First-principles data

YFeOSe2 (space group C2/m) | PBEsol | mean distance from Fe to its 2 nearest neighbours: 2.149 Å